DFT results

- double perovskite Ca2NbO6Sc, electron carriers: HSE06+SOC thermopower at 600 K for a doping level of 1e+18 cm⁻³ -696 μV K⁻¹, thermopower at 600 K for a doping level of 1e+19 cm⁻³ -500 μV K⁻¹, thermopower at 600 K for a doping level of 1e+20 cm⁻³ -315 μV K⁻¹, thermopower at 600 K for a doping level of 1e+21 cm⁻³ -158 μV K⁻¹
- TiGeO4 [P21/c], electrons: HSE06+SOC thermopower at 600 K for a doping level of 1e+18 cm⁻³ -641 μV K⁻¹, thermopower at 600 K for a doping level of 1e+19 cm⁻³ -444 μV K⁻¹, thermopower at 600 K for a doping level of 1e+20 cm⁻³ -255 μV K⁻¹, thermopower at 600 K for a doping level of 1e+21 cm⁻³ -122 μV K⁻¹
- OSTh [P4/nmm], positive charge carriers (holes): HSE06+SOC thermopower at 600 K for a doping level of 1e+18 cm⁻³ 589 μV K⁻¹, thermopower at 600 K for a doping level of 1e+19 cm⁻³ 392 μV K⁻¹, thermopower at 600 K for a doping level of 1e+20 cm⁻³ 203 μV K⁻¹, thermopower at 600 K for a doping level of 1e+21 cm⁻³ 67 μV K⁻¹
- δ-O3U, positive charge carriers (holes): HSE06+SOC thermopower at 600 K for a doping level of 1e+18 cm⁻³ 603 μV K⁻¹, thermopower at 600 K for a doping level of 1e+19 cm⁻³ 406 μV K⁻¹, thermopower at 600 K for a doping level of 1e+20 cm⁻³ 215 μV K⁻¹, thermopower at 600 K for a doping level of 1e+21 cm⁻³ 71 μV K⁻¹
- Ba3MgO8Si2 [P-3], positive charge carriers (holes): HSE06+SOC thermopower at 600 K for a doping level of 1e+18 cm⁻³ 791 μV K⁻¹, thermopower at 600 K for a doping level of 1e+19 cm⁻³ 593 μV K⁻¹, thermopower at 600 K for a doping level of 1e+20 cm⁻³ 395 μV K⁻¹, thermopower at 600 K for a doping level of 1e+21 cm⁻³ 201 μV K⁻¹
- BaAu2SiSe3S [P1], holes: HSE06+SOC thermopower at 600 K for a doping level of 1e+18 cm⁻³ 490 μV K⁻¹, thermopower at 600 K for a doping level of 1e+19 cm⁻³ 294 μV K⁻¹, thermopower at 600 K for a doping level of 1e+20 cm⁻³ 119 μV K⁻¹
- AgAlSnTe4 [I-4], electrons: HSE06+SOC thermopower at 600 K for a doping level of 1e+18 cm⁻³ -470 μV K⁻¹, thermopower at 600 K for a doping level of 1e+19 cm⁻³ -276 μV K⁻¹, thermopower at 600 K for a doping level of 1e+20 cm⁻³ -118 μV K⁻¹, thermopower at 600 K for a doping level of 1e+21 cm⁻³ -69 μV K⁻¹
- Bi3NbO7 [C2221], electron carriers: HSE06+SOC thermopower at 600 K for a doping level of 1e+18 cm⁻³ -636 μV K⁻¹, thermopower at 600 K for a doping level of 1e+19 cm⁻³ -440 μV K⁻¹, thermopower at 600 K for a doping level of 1e+20 cm⁻³ -258 μV K⁻¹, thermopower at 600 K for a doping level of 1e+21 cm⁻³ -115 μV K⁻¹
- ordered Ga0.25Al0.75P [P-43m], electron carriers: r²SCAN+SOC thermopower at 600 K for a doping level of 1e+18 cm⁻³ -607 μV K⁻¹, thermopower at 600 K for a doping level of 1e+19 cm⁻³ -409 μV K⁻¹, thermopower at 600 K for a doping level of 1e+20 cm⁻³ -217 μV K⁻¹, thermopower at 600 K for a doping level of 1e+21 cm⁻³ -74 μV K⁻¹
- AgO2Y [P63/mmc], positive charge carriers (holes): HSE06+SOC thermopower at 600 K for a doping level of 1e+18 cm⁻³ 843 μV K⁻¹, thermopower at 600 K for a doping level of 1e+19 cm⁻³ 644 μV K⁻¹, thermopower at 600 K for a doping level of 1e+20 cm⁻³ 446 μV K⁻¹, thermopower at 600 K for a doping level of 1e+21 cm⁻³ 245 μV K⁻¹
- AlBaF6Li [P21/c], electron carriers: HSE06+SOC thermopower at 600 K for a doping level of 1e+18 cm⁻³ -509 μV K⁻¹, thermopower at 600 K for a doping level of 1e+19 cm⁻³ -313 μV K⁻¹, thermopower at 600 K for a doping level of 1e+20 cm⁻³ -136 μV K⁻¹
- AgScSe3Sr [P21/m], electron carriers: r²SCAN+SOC (remark: The undoped crystal's own electrons and holes change the coefficient by 10 μV/K or more up to 10¹⁸ per cm³ at 900 K, and the second set's often at heavier doping and lower temperature too. Those values hang on the gap, and on giving electrons and holes the same relaxation time. r2SCAN usually makes a gap too narrow. HSE06 gives these bands a gap of 1.40 eV) thermopower at 600 K for a doping level of 1e+18 cm⁻³ -544 μV K⁻¹, thermopower at 600 K for a doping level of 1e+19 cm⁻³ -347 μV K⁻¹, thermopower at 600 K for a doping level of 1e+20 cm⁻³ -162 μV K⁻¹, thermopower at 600 K for a doping level of 1e+21 cm⁻³ -41 μV K⁻¹
- Ag3BiS3 [R3c], electron carriers: HSE06+SOC thermopower at 600 K for a doping level of 1e+18 cm⁻³ -617 μV K⁻¹, thermopower at 600 K for a doping level of 1e+19 cm⁻³ -419 μV K⁻¹, thermopower at 600 K for a doping level of 1e+20 cm⁻³ -227 μV K⁻¹, thermopower at 600 K for a doping level of 1e+21 cm⁻³ -74 μV K⁻¹
- ordered inverse spinel O4SnZn2 [P4122], electron carriers: HSE06+SOC thermopower at 600 K for a doping level of 1e+18 cm⁻³ -411 μV K⁻¹, thermopower at 600 K for a doping level of 1e+19 cm⁻³ -220 μV K⁻¹, thermopower at 600 K for a doping level of 1e+20 cm⁻³ -73 μV K⁻¹
- perovskite CaHfS3, electron carriers: r²SCAN+SOC thermopower at 600 K for a doping level of 1e+18 cm⁻³ -662 μV K⁻¹, thermopower at 600 K for a doping level of 1e+19 cm⁻³ -465 μV K⁻¹, thermopower at 600 K for a doping level of 1e+20 cm⁻³ -276 μV K⁻¹, thermopower at 600 K for a doping level of 1e+21 cm⁻³ -102 μV K⁻¹
- ordered Ge0.5Si0.5S2 [I-4], positive charge carriers (holes): HSE06+SOC thermopower at 600 K for a doping level of 1e+18 cm⁻³ 787 μV K⁻¹, thermopower at 600 K for a doping level of 1e+19 cm⁻³ 588 μV K⁻¹, thermopower at 600 K for a doping level of 1e+20 cm⁻³ 392 μV K⁻¹, thermopower at 600 K for a doping level of 1e+21 cm⁻³ 204 μV K⁻¹
- AuBaPSr [F-43m], electron carriers: r²SCAN+SOC (remark: The undoped crystal's own electrons and holes change the coefficient by 10 μV/K or more up to 10¹⁹ per cm³ at 900 K, and the second set's often at heavier doping and lower temperature too. Those values hang on the gap, and on giving electrons and holes the same relaxation time. r2SCAN usually makes a gap too narrow. HSE06 gives these bands a gap of 0.91 eV) thermopower at 600 K for a doping level of 1e+18 cm⁻³ -574 μV K⁻¹, thermopower at 600 K for a doping level of 1e+19 cm⁻³ -378 μV K⁻¹, thermopower at 600 K for a doping level of 1e+20 cm⁻³ -192 μV K⁻¹, thermopower at 600 K for a doping level of 1e+21 cm⁻³ -68 μV K⁻¹
- CaGaLiN2 [P21/c], electron carriers: HSE06+SOC thermopower at 600 K for a doping level of 1e+18 cm⁻³ -434 μV K⁻¹, thermopower at 600 K for a doping level of 1e+19 cm⁻³ -245 μV K⁻¹, thermopower at 600 K for a doping level of 1e+20 cm⁻³ -120 μV K⁻¹, thermopower at 600 K for a doping level of 1e+21 cm⁻³ -84 μV K⁻¹
- BaAl2GeS6 [P1], holes: r²SCAN+SOC thermopower at 600 K for a doping level of 1e+18 cm⁻³ 750 μV K⁻¹, thermopower at 600 K for a doping level of 1e+19 cm⁻³ 552 μV K⁻¹, thermopower at 600 K for a doping level of 1e+20 cm⁻³ 355 μV K⁻¹, thermopower at 600 K for a doping level of 1e+21 cm⁻³ 164 μV K⁻¹
- AgO3Ta [R-3c], positive charge carriers (holes): r²SCAN+SOC thermopower at 600 K for a doping level of 1e+18 cm⁻³ 842 μV K⁻¹, thermopower at 600 K for a doping level of 1e+19 cm⁻³ 644 μV K⁻¹, thermopower at 600 K for a doping level of 1e+20 cm⁻³ 446 μV K⁻¹, thermopower at 600 K for a doping level of 1e+21 cm⁻³ 249 μV K⁻¹
- NiPRh [P4/nmm], electron carriers: r²SCAN+SOC (remark: The undoped crystal's own electrons and holes change the coefficient by 10 μV/K or more up to 10²¹ per cm³ at 300 K, up to 10²¹ at 600 K and up to 10²¹ at 900 K, and the second set's often at heavier doping and lower temperature too. Those values hang on the overlap, and on giving electrons and holes the same relaxation time. r2SCAN can close a real gap) thermopower at 600 K for a doping level of 1e+18 cm⁻³ -11 μV K⁻¹, thermopower at 600 K for a doping level of 1e+19 cm⁻³ -11 μV K⁻¹, thermopower at 600 K for a doping level of 1e+20 cm⁻³ -11 μV K⁻¹, thermopower at 600 K for a doping level of 1e+21 cm⁻³ -11 μV K⁻¹
- Hf2O6Ti [P42/mnm], positive charge carriers (holes): r²SCAN+SOC thermopower at 600 K for a doping level of 1e+18 cm⁻³ 675 μV K⁻¹, thermopower at 600 K for a doping level of 1e+19 cm⁻³ 477 μV K⁻¹, thermopower at 600 K for a doping level of 1e+20 cm⁻³ 281 μV K⁻¹, thermopower at 600 K for a doping level of 1e+21 cm⁻³ 110 μV K⁻¹
- Bi2Li3Y [P-3m1], positive charge carriers (holes): HSE06+SOC thermopower at 600 K for a doping level of 1e+18 cm⁻³ -24 μV K⁻¹, thermopower at 600 K for a doping level of 1e+19 cm⁻³ -22 μV K⁻¹, thermopower at 600 K for a doping level of 1e+20 cm⁻³ 0 μV K⁻¹, thermopower at 600 K for a doping level of 1e+21 cm⁻³ 27 μV K⁻¹
- NH4Al(CO3)(OH)2 [Pnma], positive charge carriers (holes): HSE06+SOC thermopower at 600 K for a doping level of 1e+18 cm⁻³ 771 μV K⁻¹, thermopower at 600 K for a doping level of 1e+19 cm⁻³ 573 μV K⁻¹, thermopower at 600 K for a doping level of 1e+20 cm⁻³ 375 μV K⁻¹, thermopower at 600 K for a doping level of 1e+21 cm⁻³ 181 μV K⁻¹
- BaH4Mg [Cmcm], electron carriers: HSE06+SOC thermopower at 600 K for a doping level of 1e+18 cm⁻³ -626 μV K⁻¹, thermopower at 600 K for a doping level of 1e+19 cm⁻³ -429 μV K⁻¹, thermopower at 600 K for a doping level of 1e+20 cm⁻³ -241 μV K⁻¹, thermopower at 600 K for a doping level of 1e+21 cm⁻³ -102 μV K⁻¹
- C4IrSc3 [C2/m], positive charge carriers (holes): r²SCAN+SOC (remark: The undoped crystal's own electrons and holes change the coefficient by 10 μV/K or more up to 10²¹ per cm³ at 300 K, up to 10²¹ at 600 K and up to 10²¹ at 900 K, and the second set's often at heavier doping and lower temperature too. Those values hang on the overlap, and on giving electrons and holes the same relaxation time. r2SCAN can close a real gap) thermopower at 600 K for a doping level of 1e+18 cm⁻³ 20 μV K⁻¹, thermopower at 600 K for a doping level of 1e+19 cm⁻³ 21 μV K⁻¹, thermopower at 600 K for a doping level of 1e+20 cm⁻³ 23 μV K⁻¹, thermopower at 600 K for a doping level of 1e+21 cm⁻³ 38 μV K⁻¹
- Cs2PoBr6 [Fm-3m], holes: r²SCAN+SOC thermopower at 600 K for a doping level of 1e+18 cm⁻³ 748 μV K⁻¹, thermopower at 600 K for a doping level of 1e+19 cm⁻³ 550 μV K⁻¹, thermopower at 600 K for a doping level of 1e+20 cm⁻³ 351 μV K⁻¹, thermopower at 600 K for a doping level of 1e+21 cm⁻³ 147 μV K⁻¹
- F2OPb2 [P42/nmc], electron carriers: r²SCAN+SOC thermopower at 600 K for a doping level of 1e+18 cm⁻³ -524 μV K⁻¹, thermopower at 600 K for a doping level of 1e+19 cm⁻³ -327 μV K⁻¹, thermopower at 600 K for a doping level of 1e+20 cm⁻³ -148 μV K⁻¹, thermopower at 600 K for a doping level of 1e+21 cm⁻³ -42 μV K⁻¹
- As2Hf [Pnma], positive charge carriers (holes): r²SCAN+SOC (remark: The undoped crystal's own electrons and holes change the coefficient by 10 μV/K or more up to 10²⁰ per cm³ at 300 K, up to 10²⁰ at 600 K and up to 10²¹ at 900 K, and the second set's often at heavier doping and lower temperature too. Those values, of which some even have their sign reversed, hang on the overlap, and on giving electrons and holes the same relaxation time. r2SCAN can close a real gap) thermopower at 600 K for a doping level of 1e+18 cm⁻³ -12 μV K⁻¹, thermopower at 600 K for a doping level of 1e+19 cm⁻³ -11 μV K⁻¹, thermopower at 600 K for a doping level of 1e+20 cm⁻³ -4 μV K⁻¹, thermopower at 600 K for a doping level of 1e+21 cm⁻³ 33 μV K⁻¹
- LaS3Sc [Pnma], positive charge carriers (holes): HSE06+SOC thermopower at 600 K for a doping level of 1e+18 cm⁻³ 554 μV K⁻¹, thermopower at 600 K for a doping level of 1e+19 cm⁻³ 358 μV K⁻¹, thermopower at 600 K for a doping level of 1e+20 cm⁻³ 187 μV K⁻¹, thermopower at 600 K for a doping level of 1e+21 cm⁻³ 86 μV K⁻¹
- BiSbTe [Pnma], positive charge carriers (holes): HSE06+SOC thermopower at 600 K for a doping level of 1e+18 cm⁻³ -19 μV K⁻¹, thermopower at 600 K for a doping level of 1e+19 cm⁻³ -11 μV K⁻¹, thermopower at 600 K for a doping level of 1e+20 cm⁻³ 54 μV K⁻¹, thermopower at 600 K for a doping level of 1e+21 cm⁻³ 42 μV K⁻¹
- α-BiClO3Se, positive charge carriers (holes): r²SCAN+SOC (remark: The holes are so heavy that they may hop rather than move in bands, which the calculation assumes) thermopower at 600 K for a doping level of 1e+18 cm⁻³ 806 μV K⁻¹, thermopower at 600 K for a doping level of 1e+19 cm⁻³ 608 μV K⁻¹, thermopower at 600 K for a doping level of 1e+20 cm⁻³ 409 μV K⁻¹, thermopower at 600 K for a doping level of 1e+21 cm⁻³ 210 μV K⁻¹